* ZrSn2Se4 (R-3m), (0001) surface: r2SCAN+rVV10 valence band maximum below the vacuum level 5.78 eV
* monoclinic TlSb₂I₃ (100) (C2/m): r2SCAN+rVV10 valence band maximum below the vacuum level 5.33 eV
* tetragonal NbSiO₄ (100) (I4₁/amd): r2SCAN valence band maximum below the vacuum level 4.29 eV
* orthorhombic Li₅GeP₃ (010) (Imm2): r2SCAN valence band maximum below the vacuum level 3.85 eV
* monoclinic Sb₃AsO₆ (100) (P2₁): r2SCAN+rVV10 valence band maximum below the vacuum level 5.66 eV
* rhombohedral NiTiB₂O₆ (01-12) (R-3): r2SCAN+U valence band maximum below the vacuum level 7.76 eV
* β-YSF (10-10): r2SCAN valence band maximum below the vacuum level 6.49 eV
* LaAlO3 (I4/mcm), (100) surface: r2SCAN valence band maximum below the vacuum level 6.42 eV
* monoclinic mercury molybdenum oxide (Hg₂MoO₄) (Pc), (010) facet: r2SCAN valence band maximum below the vacuum level 6.60 eV
* triclinic aluminum tungsten oxide (Al₆WO₁₂) (P-1), (101) facet: r2SCAN valence band maximum below the vacuum level 8.06 eV
* monoclinic manganese chromium selenide (MnCrSe₂) (C2/m), (100) facet: r2SCAN valence band maximum below the vacuum level 5.13 eV
* AlSbO4 (I41md), (100) surface: r2SCAN valence band maximum below the vacuum level 7.95 eV
* orthorhombic SbOCl₂ (010) (Fddd): r2SCAN+rVV10 valence band maximum below the vacuum level 6.80 eV
* SnTa2O6 (C2/c), (100) surface: r2SCAN valence band maximum below the vacuum level 5.40 eV
* cubic PoO₂ (110) (Pa-3): r2SCAN valence band maximum below the vacuum level 4.99 eV
* rhombohedral AlIr₂ReY₄CaH₂₄ (11-20) (R3m): r2SCAN valence band maximum below the vacuum level 4.41 eV
* rhombohedral FeCrO₄H₂ (11-20) (R3m): r2SCAN+rVV10 valence band maximum below the vacuum level 5.35 eV
* chalcopyrite CaGeN₂ (110): r2SCAN valence band maximum below the vacuum level 4.59 eV
* tetragonal ordered CdTe₀.₅Se₀.₅ (110) (I-42d): r2SCAN+rVV10 valence band maximum below the vacuum level 5.75 eV
* hexagonal yttrium magnesium nitride (Y₃Mg₃N₅) (P6₃/mmc), (11-22) facet: r2SCAN valence band maximum below the vacuum level 3.35 eV
* hexagonal Al₃Si₉O₃N₁₃ (10-10) (P6₃/m): r2SCAN valence band maximum below the vacuum level 6.14 eV
* wurtzite GaP (10-10): r2SCAN valence band maximum below the vacuum level 5.42 eV; vs experiment: GaP (F-43m): ionisation energy 5.83 eV (photothreshold)
* tetragonal chromium niobium oxide (CrNbO₄) (P-42₁m), (110) facet: r2SCAN+U valence band maximum below the vacuum level 6.82 eV
* trigonal barium magnesium oxide (BaMgO₂) (P3₁21), (10-10) facet: r2SCAN valence band maximum below the vacuum level 3.29 eV